Formula, Space group, Functional, Magnetization M [μB per atom]
Cr2Rh4ZnGe, P4/mmm, DFT-PBE, 0.00
KCuSe, P21/c, r2SCAN+rVV10, 0.00